Ge (Fd-3m) with Tl on 1.56% of the Ge sites (6.8×10²⁰ cm⁻³), periodic array of neutral dopants, at the undoped r2SCAN lattice, no spin-orbit coupling, conduction band edge taken at L by DFT-r2SCAN (remark: the same calculation in HSE06 missed its lab check; the band edge that is followed isn't the host's outermost in this method) => calculated doping-induced band gap change between the host-like band edges -0.107 eV